Computed values

Fe$_3$Pt (Fm$\bar{3}$m) was studied in r2SCAN meta-GGA, where its Pt spin moment magnitude (with SOC) equals 0.61 μ_B and its net spin magnetisation including spin-orbit coupling equals 9.39 μB per formula unit. Ni$_2$RhPt$_8$ (C2/m) was studied in r2SCAN meta-GGA, where its Ni spin moment magnitude (with SOC) equals 1.06 μ_B, its Rh spin moment magnitude (with SOC) equals 0.72 μ_B, its Pt spin moment magnitude (with SOC) equals 0.29 μ_B and its net spin magnetisation including spin-orbit coupling equals 4.92 μB per formula unit. Within r2SCAN+rVV10, Sr$_3$CaSb$_2$ (Ibam) is found to have a Ca spin moment magnitude (with SOC) of 0.26 μ_B and a net spin magnetisation including spin-orbit coupling of 1.99 μB per formula unit. IrPd$_2$Pt (P4mm) was studied in r2SCAN meta-GGA, where its Ir spin moment magnitude (with SOC) equals 0.09 μ_B, its Pd spin moment magnitude (with SOC) equals 0.05 μ_B, its Pt spin moment magnitude (with SOC) equals 0.04 μ_B and its net spin magnetisation including spin-orbit coupling equals 0.22 μB per formula unit. Within r2SCAN meta-GGA, NiPd$_3$Au$_4$ (I4/mmm) is found to have a Ni spin moment magnitude (with SOC) of 1.07 μ_B. MnSn$_3$Se$_4$ (Cmmm) was studied in r2SCAN+rVV10, where its Mn spin moment magnitude (with SOC) equals 4.44 μ_B. NaLiU$_2$S$_5$ (I4/m) was studied in r2SCAN meta-GGA, where its U spin moment magnitude (with SOC) equals 1.73 μ_B. Within r2SCAN+rVV10, NaCrSnSe$_4$ (Pm) is found to have a Cr spin moment magnitude (with SOC) of 2.91 μ_B.